Calculated properties

H2_ad on the Al3Sc(111) facet terminated by both Al and Sc and already bearing N adatoms at an areal density of 13.8 nm⁻², 1.16 nm² cell; rev-vdW-DF2 (remark: the surface itself rearranges; the layer rearranges into a lower form than its reference; the layer is metastable); change in work function due to adsorption: -0.02 eV; harmonic ν_max of the adsorbate: 4257 cm⁻¹
CH4 adsorbate on the clean (111) surface of aluminum, coverage 0.91 per nm², intact; r2SCAN+rVV10; adsorbate-induced work function change: -0.05 eV
Al(CH3CH(CH2)CH3)(acac) adsorbed on Al-terminated θ-CuAl2(001), acac: acetylacetonate; rev-vdW-DF2; adsorbate-induced work function change, one adsorbate per 1.83 nm²: -0.31 eV; harmonic ν_max of the adsorbate: 3059 cm⁻¹